According to LAK, a Sb(As) center in alpha-AsRh2 (with 12.5% antimony) has an average DOS within approximately ±0.4 eV of the Fermi level of 0.372 states/eV per atom.